Simulation summary

| Formula | Space group | Functional | Remark | Formation energy [eV per atom] |
|---|---|---|---|---|
| vanadium tungsten oxide (VWO5) | Amm2, no. 38 | GGA-PBE | - | -2.15 |
| Mo5W3 | Im-3m | r²SCAN+rVV10 | doubtful: it includes the strain energy of another functional's geometry | 0.01 |
| Al8P7N | R3m, no. 160 | MACE-MPA-0 (machine-learned potential) | - | -0.62 |
| Rb2TeI6 | Fm-3m, no. 225 | MACE-MPA-0 (machine-learned potential) | - | -0.94 |
| PbTaP2Cl | Ima2, no. 46 | GGA-PBEsol | - | -0.32 |
| yttrium lutetium oxide (YLuO3) | R32, no. 155 | SCAN | doubtful: it includes the strain energy of another functional's geometry | -3.89 |
| NbMo3Te8 | P-6m2 | vdW-DF-cx | doubtful: it includes the strain energy of another functional's geometry | -0.30 |
| CaNi4Sn2 intermetallic | I4/mcm, no. 140 | GGA-PBE | - | -0.34 |